First-principles data

According to HISS, tetragonal ZrScN2 (P4/mmm, tetragonal) (-0.5% uniaxial strain along [110]) has a lowest zone-centre optic mode frequency (negative when imaginary) of 256.8 1/cm.
At the r2SCAN+D4 level, BeCu2SiS4 (I-42m) (+3% biaxial strain in the (100) plane, other dimensions held) shows a lowest zone-centre optic mode frequency (negative when imaginary) of 101.5 1/cm, a mean high-frequency relative permittivity of 6.522 and a long-wavelength refractive index n_∞ averaged over polarisation directions of 2.554.
At the Stillinger-Weber (force field) level, trigonal ZnCd2Te3 (P3m1, trigonal) (+1% biaxial strain in the (0001) plane, other dimensions held) shows a lowest zone-centre optic mode frequency (negative when imaginary) of 42.64 1/cm.
At the PET-OMat-S+D3(BJ) (machine-learned potential) level, triclinic BiMgSbF12 (P1, triclinic) shows a lowest zone-centre optic mode frequency (negative when imaginary) of 65.33 1/cm.
According to rVV10, Hf3S4Te2 (C2/m) has a lowest zone-centre optic mode frequency (negative when imaginary) of 46.51 1/cm.
At the DFT (PBEsol) level, rhombohedral Al4NiLaGe2 (R-3m, rhombohedral) shows a lowest zone-centre optic mode frequency (negative when imaginary) of 81.15 1/cm.
At the PET-OMAD-S (machine-learned potential) level, tetragonal Ni2PdVGe2 (P4mm, tetragonal) (at 15 GPa) shows a lowest zone-centre optic mode frequency (negative when imaginary) of 97.41 1/cm.
At the DFT (r2SCAN) level, TiSi3C4 (Amm2) shows a lowest zone-centre optic mode frequency (negative when imaginary) of 199.1 1/cm, a lattice thermal conductivity at 300 K, averaged over x, y and z of 135.3 W/m·K and a mean phonon thermal conductivity κ_ph at 300 K, excluding phonon-isotope scattering of 150.5 W/m·K.
At the SevenNet-l3i5 (machine-learned potential) level, tetragonal SiPtO4 (I41md, tetragonal) shows a lowest zone-centre optic mode frequency (negative when imaginary) of 89.00 1/cm.
At the HSEsol level, trigonal Zr2Hf2O (P-3m1, trigonal) shows a lowest zone-centre optic mode frequency (negative when imaginary) of 67.04 1/cm.
According to MACE-MPA-0 (machine-learned potential), ScRu3C (Pm-3m) has a lowest zone-centre optic mode frequency (negative when imaginary) of 113.4 1/cm.
At the DFT (r2SCAN) level, ReRh2 (Cmcm) (+2% biaxial strain in the (010) plane) shows a lowest zone-centre optic mode frequency (negative when imaginary) of 100.6 1/cm.
At the DFT (r2SCAN) level, rhombohedral ordered Ga0.8Al0.2As (R3m, rhombohedral) shows a lowest zone-centre optic mode frequency (negative when imaginary) of 46.32 1/cm, a lattice thermal conductivity at 300 K, averaged over x, y and z of 34.35 W/m·K, a κ_ph(300 K) perpendicular to the c axis of 39.03 W/m·K and a mean phonon thermal conductivity κ_ph at 300 K, excluding phonon-isotope scattering of 35.00 W/m·K.
At the PET-OMat-S (machine-learned potential) level, tetragonal Ni5TiSb (P4/mmm, tetragonal) shows a lowest zone-centre optic mode frequency (negative when imaginary) of 119.4 1/cm.
According to DFT (PBEsol), monoclinic silicon (Si) (C2/m, monoclinic) (-1% uniaxial strain along [100]) has a lowest zone-centre optic mode frequency (negative when imaginary) of 70.37 1/cm, a lattice thermal conductivity at 300 K, averaged over x, y and z of 47.09 W/m·K and a mean phonon thermal conductivity κ_ph at 300 K, excluding phonon-isotope scattering of 48.50 W/m·K. Experiment gives unstrained Si (diamond, Fd-3m) a thermal conductivity of 156 W/(m K) (293 K).
At the DFT (r2SCAN) level, orthorhombic LuYCsF7 (Amm2, orthorhombic) shows a lowest zone-centre optic mode frequency (negative when imaginary) of 51.19 1/cm, a mean high-frequency relative permittivity of 2.224 and a long-wavelength refractive index n_∞ averaged over polarisation directions of 1.491.